First-principles data

When a copper interstitial defect (Cu_i) in MgO (q = +1, no scattering by free electrons or holes) is calculated with r2SCAN + T-matrix and Boltzmann transport (remark: this method missed its lab check on dopants that give free carriers; the defect's scattering is probably a little low; may not be converged in the phonon mesh; rough, as an atom is too loosely held to be harmonic), the defect density threshold for 10% suppression of κph at T = 300 K is 1.3e+19 cm⁻³ and the defect density threshold for 50% suppression of κph at T = 300 K is 1.9e+20 cm⁻³.

When Cu on Ta's site in B-Ta2O5 in C2/c is calculated with DD-RSH-CAM, the nearest-neighbour Cu–O distance, charge state +1 is 1.88 Å, the magnitude of the Cu displacement from its lattice site for defect charge +1 is 0.51 Å, the nearest-neighbour Cu–O distance, charge state 0 is 1.89 Å, the magnitude of the Cu displacement from its lattice site for defect charge 0 is 0.45 Å, the nearest-neighbour Cu–O distance, charge state -3 is 1.92 Å and the magnitude of the Cu displacement from its lattice site for defect charge -3 is 0.10 Å.

When cyclo[CH2CH2CH2CHCHCH] adsorbed on Si-terminated C49-TiSi2(021) (axes a < c < b) is calculated with r2SCAN+rVV10//rev-vdW-DF2 (remark: the same calculation in rev-vdW-DF2 missed its lab check; the surface itself rearranges), the E_f (vs. CH4(g), H2(g)) is 5.18 eV.

We ran optB88-vdW//rev-vdW-DF2 on the reaction NiCl2(g) + H2(g) → Ni(s) + 2 HCl(g) (remark: this method missed its lab check, putting depositions too far uphill) and found that its reaction energy (electronic) is -1.27 eV, its reaction free energy ΔG(T = 200 °C, pi = 1 bar for each gas) is -1.13 eV, its reaction free energy ΔG(T = 300 °C, pi = 1 bar for each gas) is -1.11 eV and its reaction free energy ΔG(T = 400 °C, pi = 1 bar for each gas) is -1.08 eV.

When the reaction [C2H5O]* + MoCl5 → Cl* + [C2H5O]MoCl4* at a full inhibitor layer of ethanol (bound by EtOH → C2H5O* + ½ H2; 6.7 per nm²), less one molecule per cell, on bare W(110) slab (1.48 nm² of surface per supercell) is calculated with optB88-vdW//r2SCAN+rVV10 (remark: not checked against measurements; the reference layer relaxed to a lower form; the separated products may be too high), the ΔE_rxn (separated reactants → separated products) is -0.12 eV.

We ran PBE0-D3(BJ)//ωB97X-D3(BJ) on gas-phase negative ion formation via e⁻ + HfCl3(OH) → HfCl2(OH)⁻ + Cl (remark: not checked against measurements) and found that its minimum energy thermochemically required for the reaction at 0 K is 4.26 eV.

We ran HSE on polar orthorhombic (Pca21) ZrO2 with Ba on 3.12% of the cation sites and Nb on 6.25% of the cation sites (stress-free, one quasi-random Zr29Nb2BaO64 cell) and found that its direction-averaged clamped-strain static permittivity is 27.7, its static dielectric constant along the long a axis at fixed strain is 22.8, its ε22(0), electronic plus ionic, at fixed strain is 30.8 and its polar-axis (c) static dielectric constant, strain-clamped is 29.5.

When the gas-phase reaction Mo(NEtMe)6 → Mo(NEtMe)5 + NEtMe is calculated with a collision-limit estimate on PBE0-D3(BJ) (remark: not checked against measurements; the functionals disagree widely), the upper bound on log10(k∞/s⁻¹) at 200 °C is 9.9 and the upper bound on log10(k∞/s⁻¹) at 300 °C is 12.0.

When Hf(MeCp)2Me(OMe) adsorbed on hydroxylated monoclinic ZrO2(-111), with 4.5 bridging OH per nm² (coverage 0.75 per nm², intact) is calculated with rev-vdW-DF2//r2SCAN+rVV10 (remark: not checked against measurements), the binding energy to the surface (negative if bound) is -1.23 eV.

We ran rev-vdW-DF2//r2SCAN+rVV10 on the reaction [C11H19O2]* + Hf(NMe2)4 → NMe2* + [C11H19O2]Hf(NMe2)3* (Hf(NMe2)4 = tetrakis(dimethylamido)hafnium) at a full inhibitor layer of 2,2,6,6-tetramethyl-3,5-heptanedione (enol) (bound by Hthd → C11H19O2* + ½ H2; 1.3 per nm²) on bare Cu(111) slab (1.48 nm² of surface per supercell) (remark: not checked against measurements; a product has no bond to the surface, and might desorb) and found that its energy change of reaction from isolated reactants to adsorbed products is -1.92 eV.

We ran r2SCAN + SOC + Boltzmann transport with a constant relaxation time on CuLaGe2 in Cmcm, no. 63 (geometry optimized at the r²SCAN level, axis convention c < a < b) (remark: the same calculation in r2SCAN missed its lab check on Hall coefficients for a constant mean free path; the mean Hall coefficient's sign depends on the scattering that is assumed; so anisotropic that a polycrystal's value can lie far from the mean) and found that its normal Hall coefficient at 295 K (low field along a, negative for n-type conduction) is 0.948 ×10⁻¹⁰ m³/C, its ordinary low-field Hall coefficient RH for B ∥ b at 295 K (negative for electrons) is 1.92 ×10⁻¹⁰ m³/C, its ordinary weak-field Hall coefficient at 295 K with the field along the c axis (negative for electron-like carriers) is -0.507 ×10⁻¹⁰ m³/C and its directionally averaged low-field Hall coefficient R0 at T = 295 K is 0.787 ×10⁻¹⁰ m³/C.

We ran rev-vdW-DF2 with HSE06 band edges on hydrogen substituting for oxygen (H_O) in alpha-quartz SiO2 in P3221, no. 154 (chemical potentials referenced to the elemental phases) (remark: not checked against measurements) and found that its formation energy ΔEf with the Fermi level at the center of the bandgap is 5.73 eV and its most stable charge state with the Fermi level at midgap is 1 e.

We ran RPBE//r2SCAN+rVV10 on the reaction Mo(MeCp)(CO)2(NO) → Mo(MeCp)(CO)2* + NO* (Mo(MeCp)(CO)2(NO) = dicarbonyl(methylcyclopentadienyl)(nitrosyl)molybdenum) on bare Pt(111) slab (1.07 nm² of surface per supercell) (remark: r2SCAN+rVV10 missed its lab check on barriers; its electronic state is in doubt) and found that its transition-state energy relative to the adsorbed state is 0.17 eV and its ΔE‡ relative to the separated reactants is -0.39 eV.

We ran PBE0-D3(BJ)//ωB97X-D3(BJ) on the reactant complex of the gas-phase abstraction Ru(EtCp)(dmpd) + H → Ru(cyclo[C(CH2CH2)CHCHCHCH])(dmpd) + H2 (doublet; dmpd: 2,4-dimethylpentadienyl) (remark: not checked against measurements) and found that its H − H(separated reactants) at 298 K is -73.5 kJ/mol.

When a 5-layer stack of WS2 in AbA CaC BcB CbC BcB stacking (sites lettered from the bottom, anions in capitals) is calculated with r2SCAN+rVV10 (remark: not checked against measurements), the binding energy per interface between layers is 22.52 meV Å⁻², the potential step (top vacuum minus bottom vacuum) is 110.0 mV and the OOP 2D polarization (positive when pointing up) is 0.974 pC/m.

We ran rev-vdW-DF2 on atomic Cl adsorbed on Ni/Si-terminated NiSi(111) precovered with 1.9 (Cp) per nm² (slab area 1.54 × 10⁻¹⁴ cm² per cell) and found that its net adsorbate charge (Bader partitioning of the electron density) is -0.76 e, its ΔΦ (after minus before adsorption) is 0.15 eV and its wavenumber of the stiffest harmonic adsorbate mode is 290 cm⁻¹.

We ran PBEsol (partly with r2SCAN force constants) + T-matrix and Boltzmann transport on carbon substituting for aluminum (C_Al) in alpha-Al2O3 (q = +1, C displaced from the lattice site, without electron-phonon scattering, isotropic average) (remark: the same calculation in r2SCAN missed its lab check on dopants that give free carriers; the defect's scattering is probably a little low) and found that its defect density threshold for 10% suppression of κph at T = 300 K is 3.2e+19 cm⁻³ and its defect density threshold for 50% suppression of κph at T = 300 K is 5.4e+20 cm⁻³.

When thermal ALD of Ru on Ru(0001) from RuH2(PF3)4, then NH3 (doses: 10 Pa for 2 s then 100 Pa for 10 s, with 5 s purges) is calculated with a mean-field microkinetic model on r2SCAN+rVV10//rev-vdW-DF2 (worse than guessing on published processes) (remark: this model missed its lab check; unlimited, CVD-like growth from an endless supply of gas), the net growth per cycle (GPC) of Ru at 200 °C is 0.21 atoms/nm².

When an O atom (bonded to 1 In and 2 Zn at 1.87 to 2.11 Å) in amorphous In-Ga-Zn oxide (In:Ga:Zn = 1:3:6) (defect-free, quenched sample 2) is calculated with LAK on r2SCAN geometries (remark: such values missed their lab check; a learned potential made the glass), the ¹⁷O quadrupole coupling constant (C_Q) is 3.67 MHz.

We ran rev-vdW-DF2 on Sn in place of one Al atom in the top plane of the Al-terminated Al3Ti(110) surface and found that its height h of Sn above the top atoms of the bare surface is 0.24 Å, its Sn displacement from the ideal lattice site is 0.24 Å, its shortest d(Sn–Al) is 2.80 Å, its shortest d(Sn–Ti) is 2.94 Å, its partial charge on Sn from Bader analysis is -0.95 e and its maximum relaxation distance of any host atom is 0.09 Å.

When the C atom occupying an interfacial Si site in the CoSi2(111)/3C-SiC(111) coincidence structure (both slabs Si-terminated) (1 solute per 1.10 nm², 9:13 surface unit cell match, twist angle 13.9°, SiC strain 1.5% and 1.5%) is calculated with r²SCAN (remark: this method missed its lab check; an idealized interface, with no sites tried inside the SiC), the ΔW_sep per solute atom (Rice-Wang), solute on the CoSi2 fracture surface, negative for embrittlement is 0.87 eV and the ΔW_sep/A, solute on the CoSi2 fracture surface is 0.13 J m-2.

We ran HSE06 on r2SCAN geometries on an O atom (bonded to 2 In and 1 Ga; 3.70 Å from the defect) at an O vacancy (charge 0; the missing O was bonded to 3 In; nearest metals In at 1.9 Å, In at 2.0 Å, In at 2.3 Å, In at 3.5 Å and In at 3.8 Å) in amorphous InGaZnO_x (In/Ga/Zn molar ratio 10/1/1) (remark: such values missed their lab check; a learned potential made the glass; it may ionize in a larger cell) and found that its ¹⁷O quadrupole coupling constant (C_Q) is 5.66 MHz.

We ran r²SCAN on osmium substituting for hafnium (Os_Hf) in monoclinic HfO2 (total magnetic moment 2 μB for q = 0 and 1 μB for q = -1) (remark: such values missed their lab check) and found that its relaxation energy in charge state 0, from the equilibrium geometry of charge state -1 is 0.78 eV, its Huang–Rhys factor in charge state 0, starting from the geometry of charge state -1 is 15, its effective phonon frequency ħΩ for charge state 0 in the 0/-1 configuration coordinate diagram is 43 meV, its relaxation energy in charge state -1, from the equilibrium geometry of charge state 0 is 0.77 eV, its Huang–Rhys factor in charge state -1, starting from the geometry of charge state 0 is 15 and its effective phonon frequency ħΩ for charge state -1 in the 0/-1 configuration coordinate diagram is 42 meV.

When a Ga atom (with a share of the trapped electrons; neighbours O at 1.88, 1.93 and 1.94 Å; nearest metal Zn at 2.40 Å; 1.53 Å from the defect) at an O vacancy holding one H (charge -1; as H on metal; the missing O was bonded to 2 In and 1 Zn; nearest metals Zn at 1.4 Å, Ga at 1.5 Å, In at 2.4 Å, Zn at 2.9 Å and Zn at 3.5 Å) in amorphous InGaZnO4 quenched at 3 K/ps is calculated with HSE06 on r2SCAN geometries (remark: such values missed their lab check; a learned potential made the glass; metals trap two of the electrons, and in HSE06 such forms are almost never as stable as charge +1), the C_Q (e²qQ/h) of ⁷¹Ga is -32.3 MHz and the electric-field-gradient (EFG) asymmetry η is 0.44.

When Li on Ga's site in β-Ga2O3 in C2/m (tetrahedral Ga site, charge -2, no free-carrier scattering, 1e20 defects/cm³, averaged over directions) is calculated with r2SCAN + T-matrix and Boltzmann transport (remark: this method missed its lab check on dopants that give free carriers; the defect's scattering is probably a little low; the change in the bonds probably reaches beyond the atoms calculated), the κ_lat at 300 K with boundary scattering (L = 20 nm) is 5.47 W/m·K, the κ_lat at 300 K with boundary scattering (L = 100 nm) is 8.82 W/m·K and the κ_lat at 300 K with boundary scattering (L = 1000 nm) is 13.5 W/m·K.

When (In, F) co-substituted perovskite SrTiO3 (1 In on Ti sites and 1 F on O sites per 8 formula units) (most stable configuration found, fully relaxed, P1 symmetry, pseudocubic a ≤ b ≤ c) is calculated with GGA-PBEsol (remark: the same calculation in r2SCAN+rVV10 missed its lab check; the cell is polar, so this may be a frozen ferroelectric's response; omits the quantum motion that keeps real SrTiO3 non-polar), the ω_soft (E ∥ a) is 65 cm⁻¹, the soft-mode frequency (E ∥ b) is 54 cm⁻¹, the frequency of the c-polarised soft phonon is 131 cm⁻¹, the ratio of the soft-mode dielectric strength to the ionic permittivity along a is 0.10, the fractional soft-mode contribution to ε_ion along b is 0.12 and the c-axis soft-mode contribution normalized to the c-axis ionic dielectric constant is 0.11.

We ran r2SCAN ΔSCF on HSE06 geometries on an O atom (bonded to 2 Si at 1.59 to 1.67 Å with an angle of 139°; 3.5 Å from the defect's centre; 0.8 Å into the amorphous SiO2 from the Si/SiO2 interface at the channel's lower face) at a Si dangling bond (backed by three Si) (charge -1; 0.4 Å into the Si from the Si/SiO2 interface at the channel's lower face) in a stack of Hf0.5Zr0.5O2/SiO2 bilayer on (001) silicon (remark: atoms' shifts narrowly missed their lab check; one small model of the interface) and found that its O 1s BE shift vs. the same atom without the defect is -0.46 eV.

We ran PBE0-D3(BJ)//ωB97X-D3(BJ) on the gas-phase dissociation Ga(vinyl)2 → Ga(vinyl) + C2H3 (remark: not checked against measurements) and found that its BDE at 0 K is 1.78 eV.

We ran HISS on O interstitial in 2:1:1 (In:Ga:Zn) amorphous In-Ga-Zn oxide (at a site where it rests at charge 0 as a peroxide ion, with O bonded to In at 2.25 Å, In at 2.38 Å, In at 2.43 Å, and O bonded to In at 2.27 Å, Ga at 2.34 Å, In at 2.47 Å, Fermi level at the conduction band minimum, against ½O2) (remark: a learned potential made the glass; not checked against measurements, and a related check on crystals missed; one site in one model; includes a lasting rearrangement of the glass) and found that its E_f (q = -2) is -1.63 eV.

We ran GGA-PBEsol on OsZrSi in Pnma, no. 62 (geometry optimized at the r²SCAN level, axis convention b < a < c) (remark: it has a gap, or nearly one, in some functional, so may be no metal) and found that its a-axis ρ₀λ figure of merit in the constant-mean-free-path approximation is 73.6 ×10⁻¹⁶ Ω m², its (ρ₀λ)_b, constant mean free path is 69.5 ×10⁻¹⁶ Ω m², its (ρ₀λ)_c, constant mean free path is 75.2 ×10⁻¹⁶ Ω m² and its resistivity scaling figure of merit ρλ (constant-λ approximation, from orientation-averaged σ) is 72.7 ×10⁻¹⁶ Ω m².

We ran r²SCAN on Pb3La5P in P63/mcm, no. 193 (cell and coordinates from the r²SCAN meta-GGA) (remark: its Fermi surface is small, so slight doping could change this greatly) and found that its a-axis ρ₀λ figure of merit in the constant-mean-free-path approximation is 326 ×10⁻¹⁶ Ω m², its (ρ₀λ)_c, constant mean free path is 251 ×10⁻¹⁶ Ω m² and its resistivity scaling figure of merit ρλ (constant-λ approximation, from orientation-averaged σ) is 297 ×10⁻¹⁶ Ω m².

When Al(C2H5)Cl2 adsorbed on Al-terminated γ-TiAl(110) is calculated with rev-vdW-DF2 (remark: this method missed its lab check on binding energies), the harmonic Gibbs free energy of adsorption at 10 Pa and 200 °C is -0.47 eV, the harmonic Gibbs free energy of adsorption at 10 Pa and 300 °C is -0.20 eV and the harmonic Gibbs free energy of adsorption at 10 Pa and 400 °C is 0.07 eV.